DFT results

orthorhombic Hg2GeO4 (Fddd) by HSE → heat of formation -0.91 eV per atom
trigonal AgHg2TaF6 (P-31m) by r2SCAN+rVV10 → heat of formation -2.41 eV per atom